compound  system  functional  remark  result
O_i in a-Ga-Zn-O (Ga:Zn = 1:2)  at a site where it rests at charge 0 as a peroxide ion, with O bonded to Ga at 1.94 Å, Ga at 1.94 Å, and O bonded to Zn at 2.05 Å, Zn at 2.06 Å  HISS  a learned potential made the glass; not checked against measurements, and a related check on crystals missed; a single hole may be bound too weakly; one site in one model; a lower form exists; includes a lasting rearrangement of the glass  correlation energy U including structural relaxation -0.65 eV
S on Si's site near the interface of pseudomorphic Si0.75Ge0.25 on Si(001)  2.1 Å into the Si0.75Ge0.25 from interface 1, at a site bonded to 4 Si  HISS  one site in one model; the same calculation in HSE06 missed its lab check  disproportionation energy U_eff for 2 D^q → D^(q+1) + D^(q−1), q = +1 0.68 eV
a P vacancy near the interface of pseudomorphic In0.5Ga0.5P on GaAs(001)  3.5 Å into the In0.5Ga0.5P from interface 1, at a site bonded to 2 Ga + 2 In  HSE06  one site in one model; this method missed its lab check  disproportionation energy U_eff for 2 D^q → D^(q+1) + D^(q−1), q = 0 0.02 eV
near-interface Zn_Hf in an a-HfO2/a-InGaZn4O7 stack  1.0 Å into the amorphous HfO2 from interface 2, at a site bonded to 7 O  r2SCAN  one site in one model; includes a wider rearrangement of the stack; involves a charge at which the stack's own anions bond to each other; the same calculation in HSE06 missed its lab check  disproportionation energy U_eff for 2 D^q → D^(q+1) + D^(q−1), q = 0 0.62 eV
O interstitial near the m-HfO2(001)/a-SiO2 interface  5.1 Å into the monoclinic HfO2 from interface 2, bonded to 3 Hf + 1 O at charge +2, bonded to 3 Hf at charge -2  TASK  one site in one model; the defect moves or rebonds away from this site; the same calculation in HSE06 missed its lab check  disproportionation energy U_eff for 2 D^q → D^(q+1) + D^(q−1), q = 0 0.92 eV; disproportionation energy U_eff for 2 D^q → D^(q+1) + D^(q−1), q = -1 -0.39 eV
W_Hf near the a-HfO2/monolayer WSe2 interface  2.7 Å into the amorphous HfO2 from interface 1, at a site bonded to 7 O  TASK  one site in one model; the same calculation in HSE06 missed its lab check  disproportionation energy U_eff for 2 D^q → D^(q+1) + D^(q−1), q = +1 0.59 eV
interstitial O atom in the vicinity of the a-ZrO2/a-SiO2 interface  0.6 Å into the amorphous ZrO2 from interface 1, bonded to 2 O at charge +2, bonded to 2 Si + 1 Zr at charge -2  HISS  one site in one model; the defect moves or rebonds away from this site; its depth differs with its charge; the same calculation in HSE06 missed its lab check  disproportionation energy U_eff for 2 D^q → D^(q+1) + D^(q−1), q = +1 1.71 eV
interstitial O defect in the near-interface region of an amorphous Al2O3/monolayer MoS2 stack  0.2 Å into the monolayer MoS2 from interface 1, bonded to 1 S at charge 0, bonded to 1 Al + 1 S at charge -2  r2SCAN+rVV10  one site in one model; includes a wider rearrangement of the stack; the defect moves or rebonds away from this site; not converged with the cell's size; the same calculation in HSE06 missed its lab check  disproportionation energy U_eff for 2 D^q → D^(q+1) + D^(q−1), q = -1 -0.08 eV
H_i near the SiO2/GaN(1-100) interface  2.1 Å into the amorphous SiO2 from interface 1, bonded to 1 O at charge +1, bonded to 1 Ga at charge -1  HSE06  one site in one model; the H stays a proton, with its electrons on the stack's own atoms; its depth differs with its charge; this method missed its lab check  disproportionation energy U_eff for 2 D^q → D^(q+1) + D^(q−1), q = 0 -0.17 eV
In vacancy near the interface of Al2O3 on In-terminated InP(001)  0.2 Å into the InP from interface 1, the upper cation-terminated (001) face of InP against Al2O3, at a site bonded to 3 O + 2 P  HISS  one site in one model; includes a wider rearrangement of the stack; not converged with the cell's size; a charge may be bound only by the small cell; the same calculation in HSE06 missed its lab check  disproportionation energy U_eff for 2 D^q → D^(q+1) + D^(q−1), q = -1 -1.69 eV; disproportionation energy U_eff for 2 D^q → D^(q+1) + D^(q−1), q = -2 1.60 eV
N_O near the SiO2/Si3N4 interface  0.3 Å into the amorphous Si3N4 from interface 2, at a site bonded to 2 Si  HSE06  one site in one model; this method missed its lab check  disproportionation energy U_eff for 2 D^q → D^(q+1) + D^(q−1), q = 0 0.99 eV
near-interface V_Ga at the Al2O3/In0.5Ga0.5As(001) interface, As-terminated  2.4 Å into the In0.5Ga0.5As from interface 1, the upper As-terminated (001) face of In0.5Ga0.5As against Al2O3, at a site bonded to 4 As  r2SCAN  one site in one model; the defect moves or rebonds away from this site; includes a wider rearrangement of the stack; not converged with the cell's size; a lower state of another sort isn't counted; the same calculation in HSE06 missed its lab check  disproportionation energy U_eff for 2 D^q → D^(q+1) + D^(q−1), q = 0 -1.33 eV
V_Ga near the interface of SiO2 on polar Al0.25Ga0.75N surfaces  5.8 Å into the Al0.25Ga0.75N from interface 1, the metal face, (0001), of Al0.25Ga0.75N against SiO2, at a site bonded to 4 N  r2SCAN  one site in one model; the defect moves or rebonds away from this site; a broken-symmetry spin state; the same calculation in HSE06 missed its lab check  disproportionation energy U_eff for 2 D^q → D^(q+1) + D^(q−1), q = +1 0.47 eV
interstitial O atom in the vicinity of the a-HfO2/a-InGaZnO4 interface  0.7 Å into the amorphous InGaZnO4 from interface 1, bonded to 1 In + 1 O at charge +1, bonded to 1 Ga + 1 In + 1 Zn at charge -2  HSE06  one site in one model; includes a wider rearrangement of the stack; the defect moves or rebonds away from this site; not converged with the cell's size; its depth differs with its charge; this method missed its lab check  disproportionation energy U_eff for 2 D^q → D^(q+1) + D^(q−1), q = -1 -0.88 eV
germanium vacancy (V_Ge) in the vicinity of the Ge(001)-HfO2 interface  7.5 Å into the Ge from interface 1, the upper (001) face of Ge against HfO2, at a site bonded to 4 Ge  TASK  one site in one model; a nearby site is lower; a lower state of another sort isn't counted; not converged with the cell's size; the same calculation in HSE06 missed its lab check  disproportionation energy U_eff for 2 D^q → D^(q+1) + D^(q−1), q = -1 0.07 eV
C at an interstitial site near the interface between (11-20)-oriented 4H-SiC and its SiO2 overlayer  1.3 Å into the amorphous SiO2 from interface 2, bonded to 1 C + 1 H + 1 O + 1 Si at charge +2, bonded to 1 O + 2 Si at charge -2  r2SCAN  one site in one model; includes a wider rearrangement of the stack; the defect moves or rebonds away from this site; the same calculation in HSE06 missed its lab check  disproportionation energy U_eff for 2 D^q → D^(q+1) + D^(q−1), q = 0 3.90 eV; disproportionation energy U_eff for 2 D^q → D^(q+1) + D^(q−1), q = -1 -0.55 eV